Relaxed structures from a DFT study of Hf on La's site next to interstitial H in La2O3 (P-3m1)

They can include metastable forms and reference structures, such as a clean host or a free molecule. Learned potentials proposed many of the starting structures, and made any amorphous part.

A periodic cell (HHfLa47O72, charge +2), relaxed in HSE06:
121
Lattice="0 13.5758 0 11.757 -6.7879 0 0 -6.7879 -12.2783" pbc="T T T"
O 7.799 -4.545 -11.47
O 11.753 -11.367 -11.357
O 5.937 -7.909 -11.392
O 3.945 -4.55 -11.391
O 5.809 -1.117 -11.387
O 9.787 -1.13 -11.388
O 0.016 2.332 -11.385
O 3.923 2.259 -11.447
O 7.809 2.262 -11.373
O 1.966 5.622 -11.369
O 9.867 -7.873 -11.262
O 1.91 -1.116 -11.302
La 5.906 -5.654 -10.76
La 1.96 1.156 -10.751
La 3.993 4.533 -10.783
La 7.881 -9.05 -10.704
La 1.99 -5.688 -10.726
La 9.791 -5.546 -10.685
La 0.002 -2.371 -10.727
La 3.898 -2.292 -10.714
La 7.798 -2.28 -10.75
La 11.714 -2.219 -10.727
La 5.85 1.133 -10.748
La 9.75 1.115 -10.723
O 2.275 3.345 -9.352
O 9.445 -3.387 -9.328
O 9.794 -10.211 -9.218
O 3.866 -6.823 -9.168
O 1.97 -3.408 -9.227
O 5.864 -3.405 -9.194
O 7.881 -0.044 -9.185
O 5.847 3.375 -9.194
O 0.03 6.745 -9.156
O 7.86 -6.739 -9.146
O 3.884 0.068 -9.136
O 0.007 0.495 -8.93
H 1.492 3.451 -8.767
O 0.186 3.911 -7.857
La 9.804 -1.219 -7.788
La 9.76 -7.894 -7.69
La 3.929 -4.504 -7.677
La 7.817 -4.505 -7.707
La 1.99 -1.093 -7.691
La 5.902 -1.131 -7.678
La 7.872 2.237 -7.682
La 3.994 2.251 -7.661
La 11.75 2.255 -7.702
La 2.01 5.731 -7.713
La 5.874 5.659 -7.681
Hf 11.735 -4.821 -7.411
O 11.754 -9.009 -7.123
O 9.811 1.062 -7.065
O 5.856 -5.659 -7.018
O 9.891 -5.569 -7.005
O 3.914 -2.238 -7.03
O 7.846 -2.244 -7.013
O 5.919 1.123 -7.003
O 1.84 1.247 -7.017
O 3.908 4.533 -7.021
O 7.848 4.518 -7.042
O 1.968 7.928 -7.02
O 11.741 -4.515 -5.366
O 9.971 -1.252 -5.414
O 9.794 -7.897 -5.29
O 7.838 -4.531 -5.252
O 1.954 -1.099 -5.296
O 3.935 2.243 -5.25
O 11.75 2.268 -5.267
O 1.842 5.612 -5.348
O 3.909 -4.517 -5.212
O 5.897 -1.136 -5.225
O 7.882 2.241 -5.229
O 5.874 5.649 -5.245
La 11.751 -9.043 -4.622
La 5.889 -5.656 -4.595
La 7.891 -2.262 -4.611
La 3.917 -2.238 -4.589
La 9.828 1.044 -4.644
La 5.894 1.13 -4.578
La 3.897 4.528 -4.606
La 7.842 4.52 -4.594
La 1.953 7.897 -4.597
La 9.766 -5.655 -4.531
La 1.978 1.136 -4.537
La 0.015 4.48 -4.389
O 9.861 -3.415 -3.112
O 7.978 -0.083 -3.122
O 11.735 -0.103 -3.087
O 3.871 0.008 -3.117
O 0.001 0.063 -3.099
O 1.911 3.364 -3.117
O 5.848 3.402 -3.085
O 9.831 3.441 -3.059
O 3.827 6.725 -3.103
O 7.871 6.805 -3.11
O 1.928 10.216 -3.068
O 5.935 -3.379 -3.042
La 5.934 -1.166 -1.574
La 3.937 2.244 -1.554
La 7.86 2.271 -1.584
La 11.749 2.324 -1.553
La 5.84 5.634 -1.557
La 9.773 5.653 -1.56
La 3.912 9.054 -1.581
La 11.75 -4.581 -1.508
La 7.815 -4.521 -1.544
La 1.969 -1.144 -1.546
La 9.824 -1.088 -1.476
La 1.952 5.668 -1.503
O 5.894 1.102 -0.971
O 9.771 -5.655 -0.883
O 3.958 -2.253 -0.927
O 1.975 1.117 -0.88
O 9.82 1.163 -0.876
O 0.005 4.48 -0.859
O 3.876 4.506 -0.872
O 7.808 4.531 -0.932
O 11.746 4.569 -0.891
O 1.942 7.921 -0.908
O 5.864 7.904 -0.935
O 7.898 -2.26 -0.85

A periodic cell (HHfLa47O72), relaxed in HSE06:
121
Lattice="0 13.5758 0 11.757 -6.7879 0 0 -6.7879 -12.2783" pbc="T T T"
H 0.001 -6.61 -12.156
O 10.144 -8.092 -11.533
O 0.001 -4.047 -11.532
O 1.615 -1.304 -11.533
O 9.713 -1.125 -11.359
O 2.046 5.663 -11.359
O 5.936 -7.937 -11.336
O 7.878 -4.553 -11.347
O 5.822 -1.149 -11.336
O 0 2.25 -11.326
O 3.88 2.235 -11.347
O 3.873 -4.5 -11.25
O 7.885 2.288 -11.249
La 7.972 -9.012 -10.756
La 9.832 -5.742 -10.771
La 1.81 -5.625 -10.844
La 3.786 -2.224 -10.757
La 1.927 1.046 -10.771
La 9.948 1.163 -10.844
La 0.001 4.604 -10.784
La 5.867 -5.658 -10.711
La 7.805 -2.273 -10.72
La 5.891 1.13 -10.711
La 3.953 4.515 -10.72
Hf 0 -2.216 -10.512
O 10.208 -9.895 -9.313
O 8.046 -6.872 -9.317
O 1.551 -3.108 -9.313
O 0 -0.389 -9.34
O 3.712 -0.085 -9.317
O 0 6.939 -9.31
O 5.918 -3.436 -9.157
O 9.838 -3.342 -9.156
O 1.92 3.446 -9.156
O 5.84 3.352 -9.157
O 3.984 -6.842 -9.146
O 7.773 -0.055 -9.147
La 4.027 -4.6 -7.704
La 7.893 -4.522 -7.736
La 5.871 -1.211 -7.722
La 9.76 -1.085 -7.713
La 7.732 2.188 -7.703
La 3.865 2.265 -7.736
La 0.001 2.437 -7.666
La 5.888 5.577 -7.722
La 1.998 5.703 -7.713
La 0.001 9.141 -7.691
La 9.834 -7.912 -7.648
La 1.924 -1.124 -7.648
O 5.941 -5.727 -7.107
O 9.878 -5.628 -7.053
O 3.868 -2.327 -7.093
O 7.854 -2.273 -7.05
O 5.817 1.061 -7.107
O 1.88 1.16 -7.053
O 9.779 1.197 -7.103
O 3.904 4.514 -7.05
O 7.89 4.461 -7.093
O 1.98 7.984 -7.102
O 0.001 4.638 -7.044
O 0.001 -2.204 -6.877
O 7.81 -4.561 -5.355
O 3.948 2.227 -5.354
O 3.982 -4.557 -5.291
O 5.844 -1.178 -5.3
O 7.776 2.231 -5.291
O 5.914 5.61 -5.301
O 0.001 9.107 -5.288
O 9.766 -7.894 -5.173
O 1.992 -1.106 -5.173
O 9.79 -1.097 -5.222
O 0.001 2.367 -5.166
O 1.969 5.691 -5.222
La 5.909 -5.719 -4.617
La 9.765 -5.601 -4.591
La 3.916 -2.299 -4.593
La 7.828 -2.305 -4.616
La 5.849 1.068 -4.617
La 1.993 1.187 -4.591
La 9.814 1.189 -4.623
La 3.93 4.483 -4.616
La 7.842 4.489 -4.593
La 1.945 7.977 -4.622
La 0.001 -2.227 -4.534
La 0.001 4.615 -4.528
O 9.449 -3.492 -3.176
O 2.309 3.296 -3.176
O 0.001 7.061 -3.18
O 4.019 0.035 -3.068
O 9.756 3.331 -3.089
O 7.739 6.822 -3.068
O 2.002 10.119 -3.09
O 5.879 -3.4 -3.044
O 0.001 0.034 -3.01
O 7.793 -0.013 -3.034
O 5.879 3.389 -3.044
O 3.965 6.775 -3.033
O 0.001 4.482 -1.947
La 9.783 -1.148 -1.655
La 1.976 5.64 -1.655
La 7.781 -4.481 -1.566
La 0.001 2.178 -1.595
La 3.977 2.307 -1.566
La 0.001 9.004 -1.566
La 1.931 -1.082 -1.493
La 5.88 -1.108 -1.533
La 7.848 2.262 -1.536
La 5.878 5.68 -1.533
La 9.827 5.706 -1.493
La 3.91 9.049 -1.536
O 9.706 -5.588 -0.938
O 3.92 -2.257 -0.886
O 9.792 1.08 -0.872
O 2.053 1.2 -0.938
O 7.839 4.531 -0.886
O 1.966 7.868 -0.872
O 0.001 11.249 -0.924
O 7.87 -2.217 -0.835
O 5.894 1.14 -0.816
O 3.888 4.57 -0.835
O 5.865 7.928 -0.816

A periodic cell (HHfLa47O72, charge +2), relaxed in DD-r2SCAN (22.5% exact exchange):
121
Lattice="0 13.59 0 11.7693 -6.795 0 0 -6.795 -12.2225" pbc="T T T"
O 7.807 -4.537 -11.409
O 3.923 2.275 -11.384
O 11.763 -11.365 -11.294
O 5.939 -7.905 -11.337
O 3.944 -4.539 -11.331
O 5.817 -1.107 -11.332
O 9.797 -1.121 -11.331
O 0.017 2.339 -11.336
O 7.819 2.277 -11.315
O 1.964 5.639 -11.311
O 9.874 -7.873 -11.202
O 1.909 -1.106 -11.241
La 1.989 -5.683 -10.67
La 5.909 -5.647 -10.701
La -0.001 -2.359 -10.663
La 3.903 -2.279 -10.658
La 7.805 -2.27 -10.697
La 11.723 -2.221 -10.667
La 5.857 1.146 -10.69
La 9.76 1.125 -10.664
La 1.959 1.168 -10.695
La 3.994 4.552 -10.728
La 7.883 -9.048 -10.648
La 9.803 -5.542 -10.631
O 9.485 -3.377 -9.283
O 2.252 3.371 -9.305
O 9.802 -10.208 -9.168
O 1.97 -3.399 -9.177
O 5.875 -3.394 -9.153
O 5.854 3.394 -9.153
O 3.878 -6.815 -9.131
O 7.863 -6.736 -9.103
O 7.876 -0.03 -9.15
O 3.888 0.076 -9.098
O 0.026 6.76 -9.112
O -0.001 0.508 -8.89
H 1.488 3.462 -8.704
La 9.82 -1.214 -7.751
O 0.177 3.933 -7.778
La 9.768 -7.892 -7.663
La 7.823 -4.5 -7.67
La 1.99 -1.083 -7.664
La 7.876 2.251 -7.652
La 11.76 2.269 -7.671
La 2.007 5.746 -7.681
La 5.878 5.677 -7.652
La 3.93 -4.498 -7.646
La 5.908 -1.121 -7.649
La 3.993 2.264 -7.629
Hf 11.739 -4.813 -7.372
O 11.765 -9.004 -7.097
O 5.862 -5.652 -6.988
O 9.9 -5.562 -6.973
O 3.916 -2.228 -7.004
O 7.855 -2.237 -6.984
O 5.919 1.136 -6.975
O 9.819 1.073 -7.038
O 1.832 1.269 -6.993
O 3.908 4.546 -6.995
O 7.854 4.534 -7.014
O 1.968 7.945 -6.993
O 9.977 -1.24 -5.379
O 9.801 -7.893 -5.261
O 11.748 -4.521 -5.333
O 1.956 -1.086 -5.27
O 1.845 5.629 -5.316
O 3.909 -4.511 -5.186
O 7.845 -4.526 -5.22
O 5.903 -1.126 -5.197
O 3.933 2.254 -5.221
O 7.885 2.255 -5.202
O 11.761 2.284 -5.241
O 5.877 5.665 -5.218
La 11.762 -9.039 -4.596
La 5.888 -5.652 -4.565
La 7.895 -2.254 -4.581
La 3.921 -2.232 -4.562
La 9.836 1.064 -4.614
La 3.901 4.543 -4.578
La 7.847 4.533 -4.567
La 1.952 7.92 -4.568
La 9.77 -5.654 -4.5
La 1.979 1.146 -4.51
La 5.899 1.141 -4.548
La 0.014 4.493 -4.383
O 9.866 -3.402 -3.089
O 7.972 -0.064 -3.102
O 11.749 -0.082 -3.07
O 3.879 0.018 -3.098
O 0 0.062 -3.081
O 1.914 3.381 -3.096
O 5.85 3.418 -3.074
O 9.838 3.443 -3.054
O 3.841 6.749 -3.088
O 7.87 6.819 -3.091
O 1.93 10.234 -3.059
O 5.934 -3.373 -3.035
La 5.934 -1.15 -1.572
La 7.866 2.28 -1.581
La 11.76 2.329 -1.555
La 5.848 5.655 -1.556
La 9.785 5.668 -1.554
La 3.915 9.074 -1.577
La 11.761 -4.571 -1.502
La 7.824 -4.513 -1.539
La 1.966 -1.136 -1.541
La 9.832 -1.083 -1.473
La 3.937 2.26 -1.55
La 1.951 5.683 -1.5
O 5.895 1.118 -0.966
O 9.782 -5.652 -0.882
O 3.958 -2.244 -0.926
O 1.973 1.129 -0.878
O 9.827 1.17 -0.875
O 0.003 4.497 -0.853
O 3.879 4.525 -0.871
O 7.817 4.545 -0.932
O 11.756 4.578 -0.891
O 1.946 7.937 -0.908
O 5.87 7.927 -0.931
O 7.901 -2.25 -0.849

A periodic cell (HHfLa47O72), relaxed in DD-r2SCAN (22.5% exact exchange):
121
Lattice="0 13.59 0 11.7693 -6.795 0 0 -6.795 -12.2225" pbc="T T T"
H 0 -6.614 -12.088
O 10.16 -8.104 -11.465
O 0 -4.048 -11.465
O 1.61 -1.309 -11.465
O 5.941 -7.943 -11.275
O 7.884 -4.56 -11.285
O 5.829 -1.148 -11.275
O 9.723 -1.131 -11.298
O 0 2.247 -11.271
O 3.886 2.235 -11.285
O 2.047 5.664 -11.298
O 3.873 -4.504 -11.201
O 7.896 2.291 -11.201
La 1.818 -5.635 -10.781
La 9.952 1.16 -10.781
La 7.974 -9.025 -10.693
La 5.869 -5.663 -10.651
La 9.841 -5.744 -10.706
La 7.814 -2.276 -10.661
La 3.795 -2.23 -10.693
La 1.929 1.051 -10.706
La 5.901 1.132 -10.651
La 3.956 4.519 -10.661
La 0 4.602 -10.727
Hf 0 -2.223 -10.467
O 10.214 -9.913 -9.262
O 8.033 -6.873 -9.257
O 1.556 -3.118 -9.262
O 0 -0.392 -9.282
O 3.737 -0.078 -9.257
O 0 6.927 -9.242
O 3.968 -6.833 -9.119
O 5.903 -3.43 -9.127
O 9.848 -3.366 -9.127
O 7.802 -0.038 -9.119
O 1.921 3.429 -9.127
O 5.866 3.365 -9.127
La 4.018 -4.598 -7.677
La 7.899 -4.533 -7.706
La 5.869 -1.205 -7.694
La 9.778 -1.086 -7.683
La 7.752 2.197 -7.677
La 3.87 2.262 -7.706
La 5.9 5.589 -7.694
La 1.991 5.709 -7.683
La 9.848 -7.925 -7.607
La 1.922 -1.13 -7.607
La 0 2.424 -7.635
La 0 9.148 -7.648
O 5.938 -5.725 -7.083
O 3.873 -2.325 -7.059
O 5.831 1.07 -7.082
O 9.79 1.195 -7.064
O 7.897 4.47 -7.059
O 1.979 7.99 -7.064
O 9.883 -5.638 -7.02
O 7.86 -2.275 -7.034
O 1.886 1.157 -7.02
O 3.91 4.52 -7.034
O 0 4.628 -7.014
O 0 -2.213 -6.833
O 3.981 -4.558 -5.261
O 7.818 -4.563 -5.324
O 5.852 -1.173 -5.275
O 3.951 2.232 -5.324
O 7.788 2.237 -5.261
O 5.918 5.622 -5.275
O 9.801 -1.102 -5.199
O 1.969 5.693 -5.199
O 0 9.109 -5.242
O 9.776 -7.905 -5.138
O 1.993 -1.11 -5.138
O 0 2.359 -5.139
La 5.91 -5.719 -4.591
La 9.776 -5.612 -4.557
La 3.923 -2.298 -4.561
La 7.835 -2.304 -4.595
La 5.859 1.076 -4.591
La 1.994 1.183 -4.557
La 9.818 1.182 -4.59
La 3.934 4.491 -4.595
La 7.847 4.497 -4.561
La 1.952 7.977 -4.59
La 0 -2.234 -4.491
La 0 4.608 -4.498
O 9.482 -3.485 -3.156
O 2.287 3.31 -3.156
O 4.013 0.029 -3.05
O 9.765 3.339 -3.061
O 7.756 6.824 -3.05
O 0 7.042 -3.149
O 2.005 10.134 -3.061
O 5.888 -3.399 -3.034
O 0 0.029 -3.003
O 7.803 -0.007 -3.03
O 5.882 3.396 -3.034
O 3.967 6.788 -3.03
O 0 4.482 -1.903
La 7.792 -4.485 -1.554
La 9.799 -1.153 -1.646
La 0 2.183 -1.587
La 3.978 2.31 -1.554
La 1.97 5.642 -1.646
La 0 9.012 -1.556
La 1.938 -1.087 -1.491
La 5.887 -1.11 -1.525
La 7.857 2.263 -1.528
La 5.882 5.685 -1.525
La 9.832 5.708 -1.491
La 3.913 9.057 -1.528
O 9.715 -5.596 -0.935
O 3.927 -2.262 -0.88
O 9.799 1.08 -0.863
O 2.055 1.199 -0.936
O 7.843 4.533 -0.88
O 1.97 7.875 -0.863
O 0 11.26 -0.923
O 7.878 -2.218 -0.829
O 5.898 1.142 -0.815
O 3.892 4.577 -0.829
O 5.872 7.937 -0.815

A periodic cell (HHfLa47O72, charge +2), relaxed in r2SCAN:
121
Lattice="0 13.632 0 11.8057 -6.816 0 0 -6.816 -12.2535" pbc="T T T"
O 5.959 -7.93 -11.365
O 3.958 -4.554 -11.361
O 7.83 -4.552 -11.44
O 5.834 -1.111 -11.361
O 9.827 -1.124 -11.36
O 0.016 2.347 -11.365
O 3.935 2.282 -11.414
O 11.799 -11.401 -11.323
O 1.915 -1.109 -11.269
O 7.842 2.284 -11.344
O 1.971 5.659 -11.341
O 9.905 -7.896 -11.23
La 4.006 4.566 -10.753
La 7.909 -9.077 -10.673
La 1.996 -5.699 -10.696
La 5.928 -5.665 -10.727
La 9.833 -5.558 -10.655
La -0.001 -2.365 -10.687
La 3.914 -2.286 -10.684
La 7.829 -2.277 -10.723
La 11.761 -2.227 -10.694
La 5.874 1.149 -10.715
La 9.789 1.129 -10.69
La 1.964 1.172 -10.72
O 9.51 -3.388 -9.312
O 2.258 3.383 -9.33
O 9.831 -10.242 -9.194
O 3.89 -6.836 -9.153
O 1.978 -3.413 -9.203
O 5.894 -3.406 -9.174
O 7.9 -0.029 -9.173
O 5.871 3.403 -9.175
O 7.887 -6.755 -9.125
O 3.901 0.078 -9.119
O 0.027 6.781 -9.132
O 0 0.507 -8.913
H 1.485 3.47 -8.723
La 9.851 -1.217 -7.772
O 0.175 3.941 -7.799
La 9.799 -7.914 -7.684
La 3.943 -4.511 -7.668
La 7.847 -4.514 -7.691
La 1.995 -1.085 -7.686
La 5.926 -1.124 -7.671
La 7.901 2.259 -7.673
La 11.797 2.274 -7.693
La 5.897 5.694 -7.673
La 2.013 5.764 -7.701
La 4.006 2.271 -7.649
Hf 11.776 -4.831 -7.389
O 11.801 -9.033 -7.116
O 9.849 1.076 -7.055
O 5.879 -5.67 -7.005
O 9.929 -5.578 -6.99
O 3.928 -2.235 -7.022
O 7.881 -2.243 -7.002
O 5.939 1.139 -6.991
O 1.841 1.272 -7.009
O 7.879 4.549 -7.033
O 3.92 4.561 -7.011
O 1.975 7.971 -7.01
O 10.009 -1.244 -5.394
O 9.831 -7.918 -5.274
O 11.785 -4.538 -5.343
O 1.961 -1.089 -5.284
O 11.797 2.29 -5.254
O 1.85 5.647 -5.331
O 3.921 -4.524 -5.198
O 7.869 -4.539 -5.232
O 5.922 -1.13 -5.21
O 3.947 2.262 -5.233
O 7.911 2.262 -5.214
O 5.895 5.683 -5.231
La 11.798 -9.067 -4.606
La 5.906 -5.67 -4.574
La 7.922 -2.26 -4.591
La 3.933 -2.238 -4.572
La 5.917 1.144 -4.558
La 9.866 1.066 -4.623
La 7.871 4.548 -4.577
La 3.912 4.558 -4.587
La 1.958 7.943 -4.577
La 9.8 -5.672 -4.509
La 1.986 1.149 -4.519
La 0.015 4.505 -4.395
O 9.897 -3.411 -3.099
O 8 -0.066 -3.112
O 11.785 -0.084 -3.078
O 3.891 0.016 -3.108
O 0 0.06 -3.088
O 1.919 3.393 -3.106
O 5.868 3.429 -3.08
O 9.87 3.456 -3.059
O 3.85 6.768 -3.097
O 7.893 6.839 -3.1
O 1.935 10.268 -3.066
O 5.954 -3.382 -3.039
La 5.953 -1.156 -1.578
La 3.951 2.268 -1.556
La 7.891 2.288 -1.588
La 11.796 2.337 -1.561
La 5.865 5.671 -1.562
La 9.816 5.686 -1.56
La 3.926 9.103 -1.583
La 11.797 -4.585 -1.507
La 7.846 -4.527 -1.545
La 1.972 -1.139 -1.547
La 9.864 -1.086 -1.478
La 1.956 5.701 -1.505
O 5.915 1.12 -0.971
O 9.811 -5.668 -0.886
O 3.971 -2.251 -0.928
O 7.927 -2.257 -0.851
O 1.98 1.134 -0.882
O 9.858 1.175 -0.878
O 0.003 4.51 -0.852
O 3.89 4.539 -0.873
O 7.841 4.559 -0.935
O 11.792 4.593 -0.892
O 1.951 7.963 -0.91
O 5.887 7.951 -0.934

A periodic cell (HHfLa47O72), relaxed in r2SCAN:
121
Lattice="0 13.632 0 11.8057 -6.816 0 0 -6.816 -12.2535" pbc="T T T"
H 0 -6.632 -12.115
O 10.192 -8.13 -11.497
O 0 -4.06 -11.497
O 1.614 -1.314 -11.497
O 5.96 -7.968 -11.304
O 7.91 -4.574 -11.312
O 5.846 -1.152 -11.304
O 9.753 -1.133 -11.329
O 3.896 2.242 -11.312
O 0 2.254 -11.297
O 2.053 5.683 -11.329
O 3.886 -4.518 -11.227
O 7.92 2.298 -11.227
La 1.822 -5.651 -10.807
La 9.984 1.165 -10.807
La 0 4.618 -10.752
La 8.001 -9.052 -10.719
La 9.872 -5.765 -10.732
La 5.889 -5.682 -10.676
La 7.838 -2.283 -10.687
La 3.806 -2.236 -10.719
La 1.934 1.051 -10.732
La 5.917 1.135 -10.676
La 3.968 4.533 -10.687
Hf 0 -2.23 -10.493
O 10.247 -9.943 -9.284
O 8.062 -6.897 -9.286
O 1.56 -3.127 -9.284
O 0 -0.394 -9.305
O 3.744 -0.081 -9.286
O 0 6.948 -9.269
O 3.98 -6.858 -9.14
O 5.925 -3.44 -9.148
O 9.879 -3.37 -9.146
O 7.826 -0.042 -9.14
O 1.927 3.446 -9.146
O 5.881 3.376 -9.148
La 4.03 -4.612 -7.699
La 7.924 -4.545 -7.728
La 5.889 -1.211 -7.716
La 9.807 -1.09 -7.705
La 7.776 2.204 -7.699
La 3.882 2.271 -7.728
La 0 2.433 -7.659
La 5.917 5.605 -7.716
La 1.999 5.726 -7.705
La 0 9.177 -7.67
La 9.878 -7.949 -7.628
La 1.928 -1.133 -7.628
O 5.958 -5.744 -7.102
O 3.885 -2.332 -7.077
O 5.848 1.072 -7.102
O 9.821 1.199 -7.082
O 7.921 4.484 -7.077
O 1.985 8.015 -7.082
O 9.914 -5.655 -7.039
O 7.884 -2.282 -7.049
O 1.892 1.161 -7.039
O 3.922 4.534 -7.049
O 0 4.644 -7.031
O 0 -2.219 -6.848
O 3.994 -4.573 -5.276
O 7.842 -4.578 -5.338
O 5.87 -1.178 -5.288
O 3.964 2.238 -5.338
O 7.812 2.243 -5.276
O 5.936 5.638 -5.288
O 0 9.137 -5.256
O 9.831 -1.105 -5.211
O 0 2.367 -5.154
O 1.975 5.711 -5.211
O 9.806 -7.929 -5.149
O 2 -1.113 -5.149
La 5.929 -5.737 -4.601
La 9.806 -5.628 -4.568
La 3.935 -2.306 -4.572
La 7.86 -2.311 -4.604
La 5.877 1.079 -4.601
La 2 1.188 -4.568
La 9.848 1.187 -4.601
La 3.946 4.505 -4.604
La 7.871 4.511 -4.572
La 1.958 8.003 -4.601
La 0 -2.241 -4.5
La 0 4.623 -4.513
O 9.511 -3.498 -3.166
O 2.295 3.318 -3.166
O 0 7.066 -3.157
O 4.028 0.032 -3.057
O 9.795 3.347 -3.07
O 7.778 6.848 -3.057
O 2.011 10.163 -3.07
O 5.907 -3.412 -3.04
O 0 0.028 -3.007
O 7.824 -0.005 -3.034
O 5.899 3.404 -3.04
O 3.982 6.811 -3.034
O 0 4.496 -1.908
La 9.829 -1.155 -1.651
La 1.977 5.661 -1.651
La 7.814 -4.5 -1.56
La 0 2.188 -1.592
La 3.992 2.316 -1.56
La 0 9.04 -1.561
La 1.944 -1.09 -1.497
La 5.906 -1.113 -1.532
La 7.881 2.269 -1.534
La 5.9 5.703 -1.532
La 9.862 5.726 -1.497
La 3.925 9.085 -1.534
O 9.744 -5.614 -0.937
O 3.939 -2.269 -0.884
O 9.83 1.083 -0.865
O 2.062 1.202 -0.937
O 7.867 4.548 -0.884
O 1.976 7.899 -0.865
O 0 11.295 -0.925
O 7.903 -2.225 -0.832
O 5.917 1.145 -0.814
O 3.904 4.591 -0.832
O 5.89 7.961 -0.814
